Calculated properties

Formula	Space group	Case	Functional	Ionization energy [eV]
magnesium cadmium zinc oxide (MgCdZn2O4)	Cm	(010) facet, t_film = 5.0 Å	PBEsol	5.73
ZnSiN2	R3m	(11-20) surface, 7.6 Å film	HSE06@PBE	6.48
alpha-aluminium oxide	-	(10-11) facet, t_film = 4.0 Å	r2SCAN+D3(BJ)	7.31
NaTaO3	Cmcm	(100) surface, 10.8 Å film	PBEsol	7.08
thorium oxide selenide	P4/nmm	(100) facet, t_film = 4.0 Å	r2SCAN	6.31
monoclinic indium orthoniobate	-	(001) facet, t_film = 7.7 Å	PBEsol	6.62
ZrV2O6H2	P-3m1	sheet, 2 layers	PBEsol	7.82
lutetium(III) oxide	P-3m1	(0001) facet, t_film = 5.6 Å	PBE+D3	6.30